DFT results

Within transition-state theory on ωB97M-V//r2SCAN+rVV10 (no better than guessing on published processes), the initial uptake of Mo(CO)6 with no inhibitor on Si(100)-(2×1), with one OH and one H on each dimer, and every OH on the same side of the row versus amorphous SiO2 with 4.1 OH per nm² (precursor pressure at the surface 10 Pa) (remark: r2SCAN+rVV10 missed its lab check on sticking probabilities; first steps on ideal surfaces, not a film's selectivity; one patch of a glass that a learned potential made; the slab has a lower form; this approach missed its lab check on selectivity) is found to have a log10 of the uptake rate on hydroxylated Si over that on SiO2 (150 °C) of -7.2, a log10 of the uptake rate on hydroxylated Si over that on SiO2 (250 °C) of -5.8 and a log10 of the uptake rate on hydroxylated Si over that on SiO2 (350 °C) of -4.9.